Simulation summary

Within DFT-r2SCAN, V2MoO8 [Cmm2] (+1% biaxial strain in the (001) plane) is found to have an energy relative to the unstrained cell of 2.734 meV/atom and a mean in-plane stress, positive in tension of 3.378 GPa.
Be4CdS2Se3 [#44] (+1.5% uniaxial strain parallel to [010]) was studied in DFT-PBEsol, where its energy relative to the unstrained cell equals 1.397 meV/atom and its uniaxial stress, positive in tension equals 1.681 GPa.
Within PBEsol+D3, NaCl-type OSr (ε_biax = -2.4% in the (110) plane) is found to have an energy relative to the unstrained cell of 12.48 meV/atom and a mean in-plane stress, positive in tension of -5.189 GPa.
ordered In0.5Al0.25Ga0.25As0.5Sb0.5 [#6] (+3% biaxial (001) strain at constant perpendicular cell length) was studied in DFT (LDA), where its energy relative to the unstrained cell equals 19.11 meV/atom and its mean in-plane stress, positive in tension equals 3.529 GPa.
ordered AlAs0.5Sb0.5 [#115] (ε_biax = -1.2% in the (001) plane) was studied in PET-OMAD-S (machine-learned potential), where its energy relative to the unstrained cell equals 1.999 meV/atom and its mean in-plane stress, positive in tension equals -1.023 GPa.
Pb5SnTe6 [#12] (+2.25% biaxial (100) strain at constant perpendicular cell length) was studied in r²SCAN+rVV10, where its energy relative to the unstrained cell equals 10.21 meV/atom and its mean in-plane stress, positive in tension equals 2.048 GPa.
NaHS [I4/m] (-2.4% biaxial strain in the (001) plane) was studied in SevenNet-0 (machine-learned potential), where its energy relative to the unstrained cell equals 3.539 meV/atom and its mean in-plane stress, positive in tension equals -1.345 GPa.
Within MACE-MPA-0+D3(BJ) (machine-learned potential), MgZnHfTiN4 [P2/m] (-1.2% biaxial strain in the (001) plane) is found to have an energy relative to the unstrained cell of 4.556 meV/atom and a mean in-plane stress, positive in tension of -6.071 GPa.
GeSi3 [I-42d] (-1.5% uniaxial strain along [100]) was studied in DFT-PBEsol, where its energy relative to the unstrained cell equals 1.652 meV/atom and its uniaxial stress, positive in tension equals -1.688 GPa.
ordered In0.5Al0.5P [#115] (+1.5% biaxial (110) strain at constant perpendicular cell length) was studied in DFT-r2SCAN, where its energy relative to the unstrained cell equals 5.472 meV/atom and its mean in-plane stress, positive in tension equals 2.493 GPa.
Within DFT-PBEsol, B2GaP3 [#156] (ε_biax = +0.8% in the (0001) plane) is found to have an energy relative to the unstrained cell of 1.336 meV/atom and a mean in-plane stress, positive in tension of 2.002 GPa.
Within DFT-r2SCAN, AgAsCs2 [#63] (+4.5% biaxial (001) strain at constant perpendicular cell length) is found to have an energy relative to the unstrained cell of 17.39 meV/atom and a mean in-plane stress, positive in tension of 1.459 GPa.
B2 AlRh (ε_biax = +1% in the (111) plane) was studied in PET-OMat-S (machine-learned potential), where its energy relative to the unstrained cell equals 3.069 meV/atom and its mean in-plane stress, positive in tension equals 3.568 GPa.
F6LiTlZr [#149] (ε_biax = +3% in the (0001) plane) was studied in MACE-MPA-0 (machine-learned potential), where its energy relative to the unstrained cell equals 4.732 meV/atom and its mean in-plane stress, positive in tension equals 1.302 GPa.
B2NP [P-4m2] (+2.4% biaxial strain in the (001) plane) was studied in PET-OMat-S (machine-learned potential), where its energy relative to the unstrained cell equals 15.36 meV/atom and its mean in-plane stress, positive in tension equals 11.39 GPa.
AlGe2Sb [#122] (+1.6% biaxial (001) strain at constant perpendicular cell length) was studied in LAK, where its energy relative to the unstrained cell equals 5.434 meV/atom and its mean in-plane stress, positive in tension equals 1.887 GPa.
Within DFT (LDA), Al2CO [#115] (ε_biax = +2% in the (001) plane) is found to have an energy relative to the unstrained cell of 5.745 meV/atom and a mean in-plane stress, positive in tension of 4.295 GPa.
Al2Pd [#225] (+3.6% biaxial (001) strain at constant perpendicular cell length) was studied in MEAM (force field), where its energy relative to the unstrained cell equals 25.23 meV/atom and its mean in-plane stress, positive in tension equals 6.548 GPa.
Within DFT (LDA), 1T-VSe2 [P-3m1] (+1% uniaxial strain along [0001]) (remark: doubtful) is found to have an energy relative to the unstrained cell of 0.030 meV/atom and a uniaxial stress, positive in tension of 0.343 GPa.
CsF5Pb2 [#139] (+0.8% uniaxial strain parallel to [100]) was studied in DFT-PBEsol, where its energy relative to the unstrained cell equals 0.286 meV/atom and its uniaxial stress, positive in tension equals 0.594 GPa.
BaCa4Cd [P4/mmm] (+3% biaxial strain in the (001) plane) was studied in DFT-HSE06 (remark: doubtful), where its energy relative to the unstrained cell equals 3.841 meV/atom.
ordered In0.6Ga0.2Al0.2Sb [#160] (under +1.5% shear between [0001] and [1-100]) was studied in HSE12s+SOC, where its energy relative to the unstrained cell equals 0.559 meV/atom and its shear stress equals 0.365 GPa.
Within BEEF-vdW, stannite-type Cu2GeTe4Zn (-4.5% uniaxial strain parallel to [110]) is found to have an energy relative to the unstrained cell of 10.79 meV/atom and a uniaxial stress, positive in tension of -2.692 GPa.
Within DFT-PBEsol, BaF6Sn [#225] (ε_biax = +1.6% in the (001) plane) is found to have an energy relative to the unstrained cell of 4.093 meV/atom and a mean in-plane stress, positive in tension of 1.650 GPa.